Calculated properties

r2SCAN+rVV10 with HSE06 band edges run on Cmcm HfSi2(010) on P2/c Lu2WO6(001), fit 3 (remark: this method failed a lab check: a barrier's change between two metals on one substrate) finished: Φ_Bn = 0.783 eV, Φ_Bp = 3.96 eV